compound	space group	method	result
In4GaSn4	P2/m	DFT-r2SCAN	minimum Ga–Sn interatomic distance 2.94 Å; minimum In–Sn interatomic distance 2.98 Å
hexagonal Nb₃SnC₂	P6₃/mmc, #194	DFT-r2SCAN	minimum Nb–C interatomic distance 2.18 Å; minimum Nb–Sn interatomic distance 3.00 Å
orthorhombic YAg₆Zn₆	Immm, #71	DFT-r2SCAN	first-neighbor distance r(Zn–Zn) 2.55 Å; minimum Ag–Zn interatomic distance 2.68 Å; first-neighbor distance r(Ag–Ag) 2.77 Å; minimum Y–Ag interatomic distance 3.13 Å
Pb4Eu3BiO14	R-3m	DFT-r2SCAN	minimum Pb–O interatomic distance 2.16 Å; minimum Eu–O interatomic distance 2.33 Å; minimum Bi–O interatomic distance 2.38 Å
hexagonal YCo₂	P6/mmm, #191	DFT-r2SCAN	first-neighbor distance r(Co–Co) 2.24 Å; minimum Y–Co interatomic distance 3.02 Å
K5CuAs2	P63/mmc	r2SCAN+rVV10	minimum Cu–As interatomic distance 2.30 Å; minimum K–Cu interatomic distance 3.28 Å; minimum K–As interatomic distance 3.29 Å
cubic AlNb₄Te₄Se₄	F4̄3m, #216	r2SCAN+rVV10	minimum Nb–Se interatomic distance 2.55 Å; minimum Al–Te interatomic distance 2.57 Å
tetragonal EuMg₂Si₂	I4/mmm, #139	DFT-r2SCAN	first-neighbor distance r(Si–Si) 2.39 Å; minimum Mg–Si interatomic distance 2.72 Å; minimum Eu–Si interatomic distance 3.32 Å